Relaxed structures from a DFT study of the reaction Ta-O-H* + ZnEt2 → Ta-O-ZnEt* + C2H6 (next cycle's ligand exchange; following O-H* + TaCl5 → O-TaCl4* + HCl and then O-TaCl4* + H2O → O-TaCl3(OH)* + HCl and then O-TaCl3(OH)* + H2O → O-TaCl2(OH)2* + HCl and then O-TaCl2(OH)2* + H2O → O-TaCl(OH)3* + HCl and then O-TaCl(OH)3* + H2O → O-Ta(OH)4* + HCl; the grafted Ta is bonded to one O and one OH of the surface) on α-cristobalite SiO2(101) with 4.9 single silanols per nm²

They can include metastable forms, forms that only their symmetry keeps from distorting, and reference structures, such as a clean host or a free molecule. Many lattices were held, and may come from another functional. Learned potentials proposed many of the starting structures, and made any amorphous part.

A slab (4 C, 29 H, 68 O, 32 Si, 1 Ta and 1 Zn atoms), relaxed in r2SCAN+rVV10 with the first 40 atoms held:
135
Lattice="12.8567 0 0 -2.0524 12.6918 0 0 0 27.5" pbc="T T F"
H 7.08 2.814 6
H 3.353 5.987 6
H -0.375 9.16 6
H 8.755 12.333 6
H 1.73 0.184 6.474
H 10.859 3.357 6.474
H 7.132 6.53 6.474
H 3.405 9.703 6.474
O 5.86 1.102 7.332
O 2.133 4.275 7.332
O 11.262 7.448 7.332
O 7.535 10.621 7.332
Si 6.589 2.542 7.355
Si 2.862 5.715 7.355
Si -0.866 8.888 7.355
Si 8.264 12.061 7.355
Si 2.254 0.295 7.843
O 9.267 0.518 7.773
Si 11.383 3.467 7.843
O 5.539 3.691 7.773
Si 7.656 6.64 7.843
O 1.812 6.864 7.773
Si 3.929 9.813 7.843
O 10.941 10.037 7.773
O 0 2.816 7.898
O 9.129 5.989 7.898
O 5.402 9.162 7.898
O 1.675 12.335 7.898
Si 5.232 0.017 8.345
O 2.383 1.84 8.29
Si 1.505 3.19 8.345
O 11.512 5.013 8.29
Si 10.634 6.363 8.345
O 7.785 8.186 8.29
Si 6.907 9.536 8.345
O 4.058 11.358 8.29
O 7.806 2.577 8.414
O 4.078 5.75 8.414
O 0.351 8.923 8.414
O 9.481 12.096 8.414
Si 1.651 8.064 8.848
Si 9.107 1.719 8.856
O 10.407 2.678 8.866
Si 5.378 4.89 8.854
O 6.679 5.849 8.865
O 2.953 9.02 8.867
Si 10.782 11.238 8.853
O -0.774 12.195 8.865
O 5.233 0.681 9.811
O 1.524 3.844 9.818
O 10.651 7.008 9.825
O 6.908 10.186 9.823
O 1.458 7.458 10.334
O 8.94 1.146 10.363
O 5.192 4.308 10.351
O 10.595 10.658 10.35
O 9.163 5.383 11.25
Si 4.554 0.483 11.258
O 0.061 2.211 11.256
Si 0.857 3.622 11.265
Si 9.97 6.787 11.265
O 5.452 8.564 11.281
Si 6.242 9.978 11.274
O 1.705 11.765 11.262
O 3.565 1.711 11.583
O -0.155 4.844 11.584
O 8.973 8.014 11.596
O 5.229 11.195 11.601
Si 9.415 1.387 11.896
Si 5.658 4.537 11.887
Si 1.932 7.725 11.858
Si 11.079 10.891 11.882
O 3.395 7.101 12.138
O -0.31 10.273 12.137
O 10.88 0.785 12.189
O 9.518 2.959 12.244
O 7.128 3.928 12.156
O 5.789 6.116 12.213
O 2.067 9.299 12.156
O -1.658 12.461 12.228
O 5.749 0.508 12.348
Si 12.439 1.153 12.397
O 2.009 3.666 12.396
Si 8.671 4.326 12.383
O 11.127 6.79 12.401
Si 4.942 7.474 12.37
O 7.417 10.007 12.386
Si 1.241 10.672 12.37
Si -0.386 5.955 12.739
Si 8.736 9.14 12.74
Si 5.006 12.346 12.717
Si 3.324 2.794 12.778
O 0.865 6.984 12.833
O 10.012 10.128 12.836
O 8.351 0.613 12.853
O 4.605 3.79 12.856
O 1.578 11.255 13.83
O -0.141 1.806 13.862
O 8.907 4.991 13.853
O 5.156 8.092 13.871
O 4.661 11.605 14.144
H 0.782 1.772 14.166
O 2.948 2.08 14.168
H 9.814 4.944 14.187
O -0.688 5.246 14.176
H 6.075 8.201 14.161
O 8.355 8.425 14.156
H -1.081 8.377 14.326
H -0.246 4.408 14.361
H 8.798 7.597 14.372
H 3.115 5.888 14.508
H 3.583 1.479 14.64
H 3.862 8.89 14.795
H -0.543 9.878 15.037
H 5.168 11.771 14.954
O 3.113 9.363 15.211
C -1.002 8.913 15.275
O 4.603 0.465 15.467
Ta 2.598 11.182 15.489
C 2.975 6.072 15.58
H 10.833 9.126 15.612
Zn 1.537 7.356 15.811
H 1.803 4.255 15.942
H 3.919 6.51 15.93
H 5.189 0.928 16.074
H 3.526 4.024 16.155
C 2.714 4.746 16.303
C -0.202 8.114 16.309
H -0.745 7.181 16.527
O 1.252 10.82 16.727
O 4.147 11.504 16.681
H 0.83 9.945 16.793
H 4.471 10.77 17.211
H -0.216 8.623 17.287
H 2.592 4.883 17.382

A slab (4 C, 29 H, 68 O, 32 Si, 1 Ta and 1 Zn atoms), relaxed in r2SCAN+rVV10 with the first 40 atoms held:
135
Lattice="12.8567 0 0 -2.0524 12.6918 0 0 0 27.5" pbc="T T F"
H 7.08 2.814 6
H 3.353 5.987 6
H -0.375 9.16 6
H 8.755 12.333 6
H 1.73 0.184 6.474
H 10.859 3.357 6.474
H 7.132 6.53 6.474
H 3.405 9.703 6.474
O 5.86 1.102 7.332
O 2.133 4.275 7.332
O 11.262 7.448 7.332
O 7.535 10.621 7.332
Si 6.589 2.542 7.355
Si 2.862 5.715 7.355
Si -0.866 8.888 7.355
Si 8.264 12.061 7.355
Si 2.254 0.295 7.843
O 9.267 0.518 7.773
Si 11.383 3.467 7.843
O 5.539 3.691 7.773
Si 7.656 6.64 7.843
O 1.812 6.864 7.773
Si 3.929 9.813 7.843
O 10.941 10.037 7.773
O 0 2.816 7.898
O 9.129 5.989 7.898
O 5.402 9.162 7.898
O 1.675 12.335 7.898
Si 5.232 0.017 8.345
O 2.383 1.84 8.29
Si 1.505 3.19 8.345
O 11.512 5.013 8.29
Si 10.634 6.363 8.345
O 7.785 8.186 8.29
Si 6.907 9.536 8.345
O 4.058 11.358 8.29
O 7.806 2.577 8.414
O 4.078 5.75 8.414
O 0.351 8.923 8.414
O 9.481 12.096 8.414
Si 5.377 4.888 8.85
Si 9.108 1.721 8.854
O 10.407 2.68 8.865
O 6.677 5.851 8.866
Si 1.653 8.064 8.852
O 2.954 9.022 8.866
Si 10.781 11.238 8.857
O -0.773 12.193 8.865
O 5.212 0.658 9.826
O 1.528 3.868 9.801
O 10.653 7.019 9.818
O 6.905 10.186 9.822
O 5.193 4.278 10.335
O 1.49 7.461 10.347
O 8.946 1.156 10.363
O 10.581 10.676 10.359
O 0.091 2.211 11.232
Si 0.852 3.642 11.24
O 9.145 5.413 11.239
Si 4.558 0.484 11.292
Si 9.964 6.811 11.255
O 5.407 8.609 11.29
Si 6.23 10.009 11.271
O 1.707 11.771 11.344
O -0.189 4.845 11.539
O 3.571 1.721 11.616
O 8.968 8.041 11.575
O 5.24 11.243 11.588
Si 9.426 1.419 11.892
Si 5.657 4.535 11.865
Si 1.915 7.726 11.886
Si 11.064 10.903 11.894
O 5.783 6.127 12.128
O -0.335 10.27 12.137
O 10.892 0.824 12.186
O 9.528 2.995 12.224
O 7.127 3.943 12.161
O 3.385 7.129 12.24
O 2.029 9.295 12.204
O -1.666 12.472 12.251
O 5.766 0.533 12.37
Si 12.453 1.179 12.392
O 2.013 3.727 12.355
Si 8.669 4.352 12.375
O 11.12 6.814 12.39
Si 4.953 7.481 12.355
O 7.4 10.015 12.386
Si 1.207 10.675 12.439
Si -0.416 5.935 12.716
Si 8.722 9.152 12.732
Si 5.031 12.374 12.733
Si 3.305 2.835 12.775
O 0.858 6.936 12.835
O 9.993 10.14 12.85
O 8.364 0.659 12.856
O 4.598 3.823 12.853
O -0.126 1.88 13.836
O 8.908 5.021 13.843
O 5.247 8.031 13.876
O 1.475 11.219 13.916
H 0.802 1.87 14.137
O -0.759 5.168 14.113
H 6.184 8.136 14.12
O 8.321 8.405 14.13
O 4.746 11.58 14.131
O 2.874 2.184 14.177
H -0.426 4.265 14.216
H 9.822 4.985 14.164
H 8.77 7.578 14.342
H 4.012 9.512 14.568
H 3.467 1.539 14.677
H -0.375 9.398 14.828
H 3.879 5.269 14.935
H 11.356 8.039 14.852
H 5.114 11.824 14.999
O 3.22 9.392 15.12
H 0.804 7.243 15.44
Zn 3.213 7.563 15.443
O 4.38 0.59 15.496
C -0.839 8.65 15.475
H 1.447 4.936 15.573
Ta 2.474 11.297 15.617
C 3.463 5.71 15.848
H 4.85 1.084 16.174
C 0.205 7.796 16.176
H -1.456 9.189 16.198
C 2.243 4.926 16.321
H 2.502 3.877 16.503
H 4.265 5.672 16.596
O 4.158 11.594 16.619
H -0.248 7.041 16.824
H 0.859 8.424 16.79
O 1.366 10.809 16.846
H 1.824 5.336 17.243
H 4.233 11.323 17.537

A slab (4 C, 29 H, 68 O, 32 Si, 1 Ta and 1 Zn atoms), relaxed in r2SCAN+rVV10 with the first 40 atoms held:
135
Lattice="12.8567 0 0 -2.0524 12.6918 0 0 0 27.5" pbc="T T F"
H 7.08 2.814 6
H 3.353 5.987 6
H -0.375 9.16 6
H 8.755 12.333 6
H 1.73 0.184 6.474
H 10.859 3.357 6.474
H 7.132 6.53 6.474
H 3.405 9.703 6.474
O 5.86 1.102 7.332
O 2.133 4.275 7.332
O 11.262 7.448 7.332
O 7.535 10.621 7.332
Si 6.589 2.542 7.355
Si 2.862 5.715 7.355
Si -0.866 8.888 7.355
Si 8.264 12.061 7.355
Si 2.254 0.295 7.843
O 9.267 0.518 7.773
Si 11.383 3.467 7.843
O 5.539 3.691 7.773
Si 7.656 6.64 7.843
O 1.812 6.864 7.773
Si 3.929 9.813 7.843
O 10.941 10.037 7.773
O 0 2.816 7.898
O 9.129 5.989 7.898
O 5.402 9.162 7.898
O 1.675 12.335 7.898
Si 5.232 0.017 8.345
O 2.383 1.84 8.29
Si 1.505 3.19 8.345
O 11.512 5.013 8.29
Si 10.634 6.363 8.345
O 7.785 8.186 8.29
Si 6.907 9.536 8.345
O 4.058 11.358 8.29
O 7.806 2.577 8.414
O 4.078 5.75 8.414
O 0.351 8.923 8.414
O 9.481 12.096 8.414
Si 9.109 1.721 8.853
O 10.407 2.681 8.864
Si 5.378 4.888 8.851
O 6.676 5.851 8.866
Si 1.654 8.064 8.853
O 2.954 9.023 8.866
Si 10.781 11.238 8.856
O -0.774 12.194 8.865
O 5.217 0.657 9.825
O 1.516 3.875 9.799
O 10.645 7.023 9.817
O 6.9 10.184 9.824
O 5.198 4.274 10.336
O 8.95 1.148 10.358
O 1.498 7.469 10.351
O 10.589 10.669 10.356
O 0.076 2.233 11.239
Si 0.841 3.66 11.24
O 9.121 5.44 11.249
Si 4.556 0.498 11.29
Si 9.949 6.831 11.253
O 5.389 8.628 11.307
Si 6.221 10.023 11.273
O 1.701 11.787 11.357
O -0.194 4.867 11.548
O 3.575 1.744 11.591
O 8.964 8.071 11.569
O 5.239 11.266 11.583
Si 9.43 1.432 11.883
Si 5.653 4.54 11.867
Si 1.914 7.74 11.893
Si 11.068 10.914 11.889
O 5.777 6.136 12.112
O 10.891 0.832 12.192
O 9.532 3.012 12.187
O 7.121 3.951 12.179
O 2.031 9.309 12.209
O -0.334 10.282 12.153
O -1.66 12.487 12.222
O 2.01 3.742 12.346
O 3.379 7.139 12.263
O 5.763 0.554 12.37
Si 12.453 1.188 12.393
Si 8.667 4.361 12.377
O 11.106 6.837 12.386
Si 4.948 7.486 12.362
O 7.388 10.03 12.39
Si 1.208 10.688 12.453
Si -0.43 5.962 12.719
Si 8.718 9.178 12.73
Si 5.034 12.4 12.725
Si 3.299 2.844 12.76
O 0.846 6.959 12.835
O 9.986 10.169 12.845
O 8.363 0.688 12.852
O 4.588 3.836 12.858
O -0.113 1.859 13.845
O 8.923 5 13.853
O 5.263 8.014 13.889
O 1.486 11.23 13.93
H 0.822 1.859 14.126
O 2.856 2.165 14.145
O -0.8 5.218 14.121
H 6.204 8.108 14.123
O 8.324 8.436 14.132
O 4.764 11.61 14.128
H 9.843 4.977 14.157
H -0.359 4.383 14.322
H 8.845 7.671 14.402
H 11.477 8.368 14.527
H 4.075 9.623 14.542
H 3.458 1.538 14.659
H 1.945 4.985 14.775
H 5.122 11.873 14.995
O 3.305 9.472 15.115
H -0.527 9.797 15.112
H 0.858 7.676 15.367
C -0.961 8.843 15.419
O 4.375 0.632 15.49
H 4.326 5.424 15.498
Zn 3.36 7.667 15.51
Ta 2.503 11.344 15.619
C 2.224 4.999 15.833
H 2.389 3.959 16.133
C 3.479 5.838 16.058
C 0.078 7.955 16.088
H 11.071 9.068 16.101
H 4.848 1.138 16.156
H 1.37 5.383 16.394
H -0.359 7.02 16.446
O 4.188 11.693 16.61
H 0.549 8.472 16.928
O 1.423 10.832 16.863
H 3.769 5.832 17.115
H 4.277 11.438 17.53

A slab (4 C, 29 H, 68 O, 32 Si, 1 Ta and 1 Zn atoms), relaxed in r2SCAN+rVV10 with the first 40 atoms held:
135
Lattice="12.8567 0 0 -2.0524 12.6918 0 0 0 27.5" pbc="T T F"
H 7.08 2.814 6
H 3.353 5.987 6
H -0.375 9.16 6
H 8.755 12.333 6
H 1.73 0.184 6.474
H 10.859 3.357 6.474
H 7.132 6.53 6.474
H 3.405 9.703 6.474
O 5.86 1.102 7.332
O 2.133 4.275 7.332
O 11.262 7.448 7.332
O 7.535 10.621 7.332
Si 6.589 2.542 7.355
Si 2.862 5.715 7.355
Si -0.866 8.888 7.355
Si 8.264 12.061 7.355
Si 2.254 0.295 7.843
O 9.267 0.518 7.773
Si 11.383 3.467 7.843
O 5.539 3.691 7.773
Si 7.656 6.64 7.843
O 1.812 6.864 7.773
Si 3.929 9.813 7.843
O 10.941 10.037 7.773
O 0 2.816 7.898
O 9.129 5.989 7.898
O 5.402 9.162 7.898
O 1.675 12.335 7.898
Si 5.232 0.017 8.345
O 2.383 1.84 8.29
Si 1.505 3.19 8.345
O 11.512 5.013 8.29
Si 10.634 6.363 8.345
O 7.785 8.186 8.29
Si 6.907 9.536 8.345
O 4.058 11.358 8.29
O 7.806 2.577 8.414
O 4.078 5.75 8.414
O 0.351 8.923 8.414
O 9.481 12.096 8.414
Si 9.108 1.721 8.853
O 10.407 2.679 8.865
Si 5.377 4.89 8.853
O 6.678 5.85 8.865
Si 1.652 8.062 8.853
O 2.952 9.022 8.866
Si 10.784 11.239 8.855
O -0.774 12.197 8.864
O 5.208 0.669 9.82
O 1.527 3.863 9.805
O 10.647 7.015 9.821
O 6.9 10.181 9.825
O 5.193 4.292 10.343
O 1.474 7.457 10.342
O 8.941 1.148 10.359
O 10.613 10.67 10.359
O 0.06 2.227 11.23
Si 0.839 3.648 11.24
O 9.127 5.419 11.246
Si 4.537 0.493 11.276
Si 9.952 6.813 11.258
O 5.404 8.597 11.297
Si 6.22 9.996 11.273
O 1.694 11.776 11.327
O -0.193 4.859 11.534
O 3.55 1.726 11.603
O 8.967 8.053 11.575
O 5.226 11.233 11.586
Si 9.417 1.415 11.888
Si 5.647 4.546 11.878
Si 1.914 7.718 11.881
Si 11.075 10.918 11.897
O 10.88 0.818 12.193
O 9.514 2.99 12.214
O 7.114 3.941 12.172
O 5.78 6.132 12.165
O 3.378 7.106 12.196
O 2.036 9.292 12.177
O -0.326 10.3 12.199
O -1.664 12.491 12.233
O 5.746 0.539 12.354
Si 12.439 1.187 12.388
O 1.99 3.715 12.367
Si 8.657 4.35 12.378
O 11.104 6.81 12.398
Si 4.931 7.482 12.377
O 7.389 10.019 12.391
Si 1.234 10.673 12.434
Si -0.421 5.944 12.716
Si 8.72 9.166 12.73
Si 5.01 12.381 12.704
O 8.352 0.648 12.849
Si 3.293 2.834 12.772
O 0.839 6.957 12.83
O 9.982 10.169 12.835
O 4.583 3.82 12.852
O -0.135 1.872 13.838
O 8.91 5.002 13.851
O 5.201 8.055 13.887
O 1.599 11.218 13.899
H 0.794 1.858 14.132
O -0.756 5.174 14.114
H 6.131 8.172 14.141
O 8.348 8.431 14.139
O 4.683 11.646 14.14
O 2.875 2.16 14.171
H -0.383 4.291 14.236
H 9.829 4.972 14.158
H 8.801 7.606 14.349
H -1.199 8.611 14.263
H 3.48 1.525 14.654
H 3.991 8.931 14.827
H 5.247 11.772 14.924
H -0.582 9.951 15.224
C -1.064 8.971 15.284
O 3.251 9.361 15.297
O 4.447 0.56 15.477
Ta 2.703 11.289 15.518
H 0.742 7.822 15.625
H 10.802 9.118 15.722
H 4.994 1.083 16.071
C -0.234 7.999 16.104
H -0.703 7.016 16.189
O 4.326 11.707 16.589
O 1.658 10.673 16.843
H -0.08 8.373 17.123
Zn 2.359 8.834 17.067
H 1.697 5.78 17.267
H 4.389 11.468 17.516
H 3.775 7.046 18.035
C 1.788 6.217 18.266
C 2.767 7.391 18.291
H 0.784 6.517 18.576
H 2.109 5.415 18.941
H 2.834 7.806 19.303

A slab (4 C, 29 H, 68 O, 32 Si, 1 Ta and 1 Zn atoms), relaxed in r2SCAN+rVV10 with the first 40 atoms held:
135
Lattice="12.8567 0 0 -2.0524 12.6918 0 0 0 27.5" pbc="T T F"
H 7.08 2.814 6
H 3.353 5.987 6
H -0.375 9.16 6
H 8.755 12.333 6
H 1.73 0.184 6.474
H 10.859 3.357 6.474
H 7.132 6.53 6.474
H 3.405 9.703 6.474
O 5.86 1.102 7.332
O 2.133 4.275 7.332
O 11.262 7.448 7.332
O 7.535 10.621 7.332
Si 6.589 2.542 7.355
Si 2.862 5.715 7.355
Si -0.866 8.888 7.355
Si 8.264 12.061 7.355
Si 2.254 0.295 7.843
O 9.267 0.518 7.773
Si 11.383 3.467 7.843
O 5.539 3.691 7.773
Si 7.656 6.64 7.843
O 1.812 6.864 7.773
Si 3.929 9.813 7.843
O 10.941 10.037 7.773
O 0 2.816 7.898
O 9.129 5.989 7.898
O 5.402 9.162 7.898
O 1.675 12.335 7.898
Si 5.232 0.017 8.345
O 2.383 1.84 8.29
Si 1.505 3.19 8.345
O 11.512 5.013 8.29
Si 10.634 6.363 8.345
O 7.785 8.186 8.29
Si 6.907 9.536 8.345
O 4.058 11.358 8.29
O 7.806 2.577 8.414
O 4.078 5.75 8.414
O 0.351 8.923 8.414
O 9.481 12.096 8.414
Si 9.108 1.721 8.853
O 10.407 2.679 8.866
Si 5.377 4.89 8.852
O 6.678 5.85 8.865
Si 1.652 8.063 8.853
O 2.953 9.022 8.866
Si 10.784 11.238 8.856
O -0.774 12.197 8.864
O 5.21 0.668 9.82
O 1.522 3.864 9.804
O 10.648 7.015 9.821
O 6.901 10.184 9.825
O 5.193 4.29 10.342
O 1.475 7.458 10.342
O 8.942 1.147 10.359
O 10.615 10.667 10.359
O 0.064 2.225 11.233
Si 0.84 3.648 11.242
O 9.131 5.418 11.248
Si 4.539 0.493 11.276
Si 9.955 6.812 11.258
O 5.412 8.595 11.295
Si 6.224 9.996 11.273
O 1.698 11.774 11.328
O -0.193 4.856 11.545
O 3.552 1.724 11.601
O 8.969 8.052 11.575
O 5.228 11.23 11.59
Si 9.422 1.413 11.886
Si 5.651 4.542 11.876
Si 1.919 7.717 11.879
Si 11.08 10.914 11.896
O 10.884 0.814 12.189
O 9.519 2.989 12.213
O 7.118 3.936 12.167
O 5.786 6.128 12.161
O 3.385 7.105 12.189
O 2.043 9.291 12.177
O -0.32 10.296 12.198
O -1.658 12.488 12.23
O 5.749 0.54 12.353
Si 12.444 1.183 12.388
O 1.996 3.717 12.364
Si 8.661 4.346 12.377
O 11.107 6.813 12.398
Si 4.938 7.478 12.372
O 7.394 10.022 12.389
Si 1.24 10.671 12.434
Si -0.417 5.949 12.721
Si 8.724 9.166 12.729
Si 5.014 12.383 12.704
O 8.357 0.647 12.848
Si 3.296 2.833 12.77
O 0.845 6.958 12.829
O 9.989 10.165 12.836
O 4.589 3.815 12.852
O -0.133 1.862 13.841
O 8.909 4.996 13.851
O 5.213 8.049 13.883
O 1.607 11.216 13.899
H 0.796 1.853 14.134
O -0.756 5.193 14.126
H 6.144 8.159 14.134
O 8.347 8.432 14.138
O 4.688 11.655 14.144
O 2.873 2.157 14.167
H 9.827 4.969 14.161
H -0.364 4.321 14.27
H -1.183 8.579 14.283
H 8.806 7.612 14.354
H 3.474 1.52 14.653
H 4.018 8.937 14.804
H 5.259 11.783 14.923
H -0.521 9.927 15.201
C -1.036 8.967 15.292
O 3.278 9.361 15.279
O 4.434 0.557 15.486
Ta 2.716 11.291 15.516
H 0.727 7.768 15.682
H 10.834 9.163 15.722
H 4.964 1.087 16.088
C -0.243 7.997 16.15
H -0.75 7.036 16.268
O 4.336 11.71 16.591
O 1.687 10.652 16.838
Zn 2.45 8.813 17.037
H -0.076 8.401 17.154
H 4.376 11.506 17.527
H 3.531 6.736 17.877
H 1.074 6.135 18.024
C 2.81 7.424 18.333
C 1.588 6.655 18.836
H 3.333 7.895 19.174
H 0.856 7.316 19.309
H 1.869 5.9 19.58

A slab (4 C, 29 H, 68 O, 32 Si, 1 Ta and 1 Zn atoms), relaxed in r2SCAN+rVV10 with the first 40 atoms held:
135
Lattice="12.8567 0 0 -2.0524 12.6918 0 0 0 27.5" pbc="T T F"
H 7.08 2.814 6
H 3.353 5.987 6
H -0.375 9.16 6
H 8.755 12.333 6
H 1.73 0.184 6.474
H 10.859 3.357 6.474
H 7.132 6.53 6.474
H 3.405 9.703 6.474
O 5.86 1.102 7.332
O 2.133 4.275 7.332
O 11.262 7.448 7.332
O 7.535 10.621 7.332
Si 6.589 2.542 7.355
Si 2.862 5.715 7.355
Si -0.866 8.888 7.355
Si 8.264 12.061 7.355
Si 2.254 0.295 7.843
O 9.267 0.518 7.773
Si 11.383 3.467 7.843
O 5.539 3.691 7.773
Si 7.656 6.64 7.843
O 1.812 6.864 7.773
Si 3.929 9.813 7.843
O 10.941 10.037 7.773
O 0 2.816 7.898
O 9.129 5.989 7.898
O 5.402 9.162 7.898
O 1.675 12.335 7.898
Si 5.232 0.017 8.345
O 2.383 1.84 8.29
Si 1.505 3.19 8.345
O 11.512 5.013 8.29
Si 10.634 6.363 8.345
O 7.785 8.186 8.29
Si 6.907 9.536 8.345
O 4.058 11.358 8.29
O 7.806 2.577 8.414
O 4.078 5.75 8.414
O 0.351 8.923 8.414
O 9.481 12.096 8.414
Si 1.651 8.064 8.848
Si 9.107 1.72 8.856
O 10.408 2.677 8.865
Si 5.377 4.89 8.854
O 6.679 5.849 8.865
O 2.953 9.021 8.867
Si 10.781 11.238 8.854
O -0.774 12.195 8.865
O 5.232 0.679 9.812
O 1.526 3.844 9.817
O 10.655 7.01 9.823
O 6.908 10.187 9.823
O 5.19 4.308 10.35
O 1.459 7.458 10.334
O 8.938 1.152 10.365
O 10.595 10.661 10.352
O 9.169 5.377 11.239
Si 4.554 0.479 11.259
O 0.07 2.203 11.252
Si 0.86 3.618 11.264
Si 9.974 6.783 11.263
O 5.453 8.56 11.275
Si 6.243 9.974 11.273
O 1.709 11.76 11.266
O 3.563 1.705 11.587
O -0.157 4.836 11.582
O 8.973 8.006 11.594
O 5.229 11.191 11.602
Si 9.415 1.389 11.898
Si 5.657 4.535 11.885
Si 1.932 7.721 11.859
Si 11.077 10.888 11.886
O 7.13 3.929 12.146
O 3.396 7.101 12.137
O -0.312 10.273 12.137
O 10.881 0.789 12.185
O 5.789 6.114 12.215
O 2.065 9.294 12.16
O -1.661 12.457 12.238
O 5.753 0.507 12.347
O 9.517 2.96 12.256
Si 12.44 1.153 12.397
O 2.012 3.666 12.393
Si 8.67 4.329 12.378
O 11.129 6.785 12.399
Si 4.944 7.474 12.368
O 7.418 10.001 12.384
Si 1.24 10.668 12.374
Si -0.386 5.946 12.738
Si 8.736 9.131 12.739
Si 5.009 12.343 12.717
Si 3.324 2.792 12.779
O 0.865 6.976 12.831
O 10.01 10.12 12.837
O 8.354 0.609 12.853
O 4.609 3.783 12.855
O 8.898 5.012 13.843
O 1.578 11.251 13.834
O -0.143 1.817 13.857
O 5.163 8.1 13.865
O 4.663 11.603 14.143
H 0.778 1.781 14.167
O 2.943 2.082 14.17
H 9.8 4.961 14.19
O -0.684 5.233 14.173
H 6.083 8.212 14.151
O 8.354 8.409 14.152
H -0.273 4.375 14.337
H 8.756 7.552 14.338
H -1.067 8.391 14.319
H 3.078 5.809 14.46
H 3.576 1.477 14.642
H 3.876 8.899 14.793
H -0.512 9.878 15.046
H 5.164 11.773 14.957
O 3.125 9.366 15.213
C -0.976 8.913 15.274
O 4.601 0.465 15.462
C 2.998 6.051 15.527
Ta 2.603 11.182 15.49
H 10.862 9.129 15.621
H 3.955 6.513 15.798
Zn 1.557 7.332 15.775
H 5.186 0.934 16.065
H 1.867 4.249 16.065
H 3.605 4.041 16.175
C 2.795 4.763 16.336
C -0.175 8.094 16.291
H -0.728 7.167 16.508
O 1.264 10.817 16.737
O 4.154 11.517 16.677
H 0.836 9.946 16.802
H 4.478 10.788 17.214
H -0.169 8.593 17.275
H 2.745 4.961 17.411

A slab (4 C, 29 H, 68 O, 32 Si, 1 Ta and 1 Zn atoms), relaxed in r2SCAN+rVV10 with the first 40 atoms held:
135
Lattice="12.8567 0 0 -2.0524 12.6918 0 0 0 27.5" pbc="T T F"
H 7.08 2.814 6
H 3.353 5.987 6
H -0.375 9.16 6
H 8.755 12.333 6
H 1.73 0.184 6.474
H 10.859 3.357 6.474
H 7.132 6.53 6.474
H 3.405 9.703 6.474
O 5.86 1.102 7.332
O 2.133 4.275 7.332
O 11.262 7.448 7.332
O 7.535 10.621 7.332
Si 6.589 2.542 7.355
Si 2.862 5.715 7.355
Si -0.866 8.888 7.355
Si 8.264 12.061 7.355
Si 2.254 0.295 7.843
O 9.267 0.518 7.773
Si 11.383 3.467 7.843
O 5.539 3.691 7.773
Si 7.656 6.64 7.843
O 1.812 6.864 7.773
Si 3.929 9.813 7.843
O 10.941 10.037 7.773
O 0 2.816 7.898
O 9.129 5.989 7.898
O 5.402 9.162 7.898
O 1.675 12.335 7.898
Si 5.232 0.017 8.345
O 2.383 1.84 8.29
Si 1.505 3.19 8.345
O 11.512 5.013 8.29
Si 10.634 6.363 8.345
O 7.785 8.186 8.29
Si 6.907 9.536 8.345
O 4.058 11.358 8.29
O 7.806 2.577 8.414
O 4.078 5.75 8.414
O 0.351 8.923 8.414
O 9.481 12.096 8.414
Si 9.107 1.72 8.856
O 10.408 2.677 8.865
Si 5.378 4.891 8.852
O 6.679 5.85 8.865
Si 1.65 8.064 8.851
O 2.954 9.019 8.867
Si 10.782 11.238 8.855
O -0.774 12.195 8.865
O 5.231 0.68 9.811
O 1.521 3.848 9.814
O 10.66 7.013 9.822
O 6.905 10.174 9.828
O 5.191 4.307 10.346
O 1.455 7.466 10.341
O 8.937 1.153 10.365
O 10.596 10.661 10.354
O 0.077 2.189 11.243
O 9.187 5.369 11.234
Si 4.556 0.46 11.257
Si 0.859 3.609 11.26
Si 9.984 6.78 11.262
O 5.46 8.546 11.302
Si 6.249 9.962 11.283
O 1.735 11.727 11.254
O 3.544 1.666 11.594
O -0.166 4.817 11.59
O 8.974 7.996 11.594
O 5.235 11.18 11.609
Si 9.42 1.386 11.898
Si 5.664 4.519 11.881
Si 1.927 7.706 11.872
Si 11.081 10.882 11.887
O 7.142 3.924 12.132
O 3.393 7.082 12.136
O -0.304 10.272 12.134
O 10.885 0.781 12.179
O 5.782 6.093 12.234
O 2.06 9.274 12.201
O -1.659 12.45 12.248
O 5.757 0.5 12.342
O 9.526 2.954 12.262
Si 12.443 1.147 12.394
O 2.021 3.658 12.378
Si 8.681 4.325 12.373
O 11.14 6.788 12.397
Si 4.937 7.455 12.382
O 7.427 9.994 12.39
Si 1.247 10.661 12.38
Si -0.389 5.929 12.746
Si 8.743 9.119 12.742
Si 5.013 12.339 12.715
Si 3.322 2.772 12.771
O 4.626 3.735 12.835
O 0.877 6.938 12.841
O 10.018 10.107 12.837
O 8.358 0.604 12.853
O 8.902 5.014 13.837
O 1.582 11.28 13.828
O -0.143 1.822 13.851
O 5.127 8.066 13.89
O 4.661 11.607 14.146
H 0.778 1.787 14.161
O 2.929 2.083 14.171
H 9.805 4.968 14.183
O -0.716 5.214 14.173
H 6.042 8.184 14.189
O 8.368 8.393 14.154
H -0.315 4.352 14.338
H 8.745 7.52 14.316
H -0.797 8.453 14.288
H 3.145 5.518 14.366
H 3.572 1.495 14.648
H 3.832 8.917 14.825
H 5.174 11.761 14.955
H -0.532 9.988 15.08
C -0.914 8.975 15.24
O 3.091 9.403 15.237
O 4.63 0.517 15.446
C 3.141 5.198 15.412
H 10.867 9.074 15.426
H 4.001 4.53 15.546
H 2.245 4.582 15.549
Ta 2.604 11.238 15.487
H 5.229 0.995 16.029
H 4.094 6.958 16.241
Zn 1.64 7.576 16.194
C 3.166 6.39 16.372
C -0.198 8.246 16.381
H -0.698 7.279 16.547
O 1.263 10.904 16.74
O 4.161 11.547 16.674
H 0.815 10.04 16.81
H 4.465 10.82 17.225
H -0.374 8.767 17.337
H 3.183 6.025 17.408
